Calculated properties

compound; symmetry; case; method; remark; result
hexagonal lanthana; P-3m1, trigonal; Sn_La, total magnetic moment 0 μB for q = +1 and 1 μB for q = 0, metastable configuration at q = 0; HISS; "one charge is never the lowest (negative U); one vibration describes it poorly; the host also self-traps holes; from an extrapolated curve; such barriers missed their lab check, and real ones can be far lower"; Marcus hole-capture barrier, q = 0 0.32 eV
gallium(III) nitride (GaN); -; F_N–S_N, μ_tot(q = +2) = 1 μB, μ_tot(q = +1) = 0 μB; HISS; "one charge is never the lowest (negative U); the pair isn't bound at some charges; such barriers missed their lab check, and real ones can be far lower"; "Marcus barrier height for electron trapping at the defect with charge +2 0.16 eV; height of the crossing point above the initial-state minimum in the configuration coordinate diagram, hole capture at q = +1 0.21 eV; Marcus hole-capture barrier, q = +1 0.12 eV"
alpha-quartz silicon dioxide; -; C_Si–V_O, total magnetic moment 1 μB for q = +1 and 0 μB for q = 0, metastable configuration at q = +1; r²SCAN; "one charge is never the lowest (negative U); other motions may carry the capture; one vibration describes it poorly; from an extrapolated curve; such barriers missed their lab check, and real ones can be far lower"; Marcus barrier height for electron trapping at the defect with charge +1 0.12 eV